| Crystal | Case | Theory | Remark | Portion of the band attributable to the stated motion [%] |
|---|---|---|---|---|
| hydroxylated α-quartz SiO2(0001) with 9.7 geminal Si–OH per nm² | band of the bend of OH bonded to Si (mixed with the antisymmetric Si-O stretch of OH bonded to Si; 6 modes per cell) at the reacting site before the step O-H* + HfCl4 → O-HfCl3* + HCl, lateral cell size 1.4 nm² | r2SCAN+rVV10 | - | 76 |
| (001) facet of monoclinic ZrO2 hydroxylated to 7.5 bridging OH sites per nm² | band of the rock of CH3 bonded to Si (mixed with the antisymmetric Si-C stretch of CH3 bonded to Si; the 2nd highest in wavenumber of 3 such; 2 modes per cell) at the reacting site after the step O-H* + SiMe3(NMe2) → O-SiMe3* + HNMe2, lateral cell size 1.1 nm² | r2SCAN+rVV10 | the product may have lower forms | 64 |
| clean Mo(110) | band of the bend of CH bonded to two C and two Mo (the 7th highest in wavenumber of 7 such; 3 modes per cell) at the reacting site before the step C5H5* + H* → CpH (earlier: CpH dissociates at a bond to H), lateral cell size 1.1 nm² | r2SCAN+rVV10 | - | 69 |
| clean Cu(111) | band of the C-C stretch of CH bonded to two C (mixed with the bend of CH bonded to two C; the highest in wavenumber of 3 such; 2 modes per cell) at the reacting site after the step aniline → NHPh* + H* (aniline dissociates at a bond to H), lateral cell size 0.9 nm² | r2SCAN+rVV10 | the product may have lower forms | 62 |